compound	symmetry	functional	elastic Debye temperature θD [K]
tetragonal CuAgTlAlS₄	I4̄, #82	MACE-MPA-0+D3(BJ) (machine-learned potential)	219.0
tetragonal VMnGa	I4mm, #107	r²SCAN	513.0
monoclinic Zn₂ZrSn₃O₁₀	Cm, #8	rigid-ion Morse (force field)	489.8
orthorhombic Mn₃Cr₅Co	Imm2, #44	MACE-MPA-0 (machine-learned potential)	499.9
orthorhombic LaCuRuGe₂	F222, #22	r²SCAN	281.9
orthorhombic Sr₂Ni₃	Immm, #71	PBEsol	270.9
Lu2Cu2O5	C2/m	MACE-MPA-0 (machine-learned potential)	359.8
orthorhombic ZnGeSbAs	I2₁2₁2₁, #24	LDA	280.5
YNiGa2	Cmcm	r²SCAN	362.2
monoclinic SrTlO₂Br	P2₁/m, #11	PBEsol	173.7
CsLiTlBi	R3m	PBEsol	119.7
Fr3Cu2AgSb2	C2/m	PET-MAD-S 1.6 (machine-learned potential)	95.14
tetragonal Cs₂NiH₄	I4/mmm, #139	PBEsol	147.2
rhombohedral YTaN₂	R3̄m, #166	PBEsol	552.4
tetragonal Ta₂NbSi₂	P4/mbm, #127	r²SCAN	445.2
monoclinic TlCuBiCl₆	C2, #5	PBEsol	114.2
CaYS2	C2/m	HSE06	446.1
Ni6AuAg3InSn	P3m1	r²SCAN	280.5
LaZn3Si	Fmm2	PBEsol	375.8
monoclinic YAgSTe	P2₁, #4	MACE-MPA-0+D3(BJ) (machine-learned potential)	231.0
orthorhombic SnSi₂Ge₃	C222₁, #20	GFN1-xTB (tight binding)	314.9
orthorhombic La₄AgAu₃Si₄	Imm2, #44	r²SCAN	275.7
Zn2GaPN4	Pmn21	HSE06	664.5
monoclinic HfZr₂TiN₄	C2/m, #12	PBEsol	640.2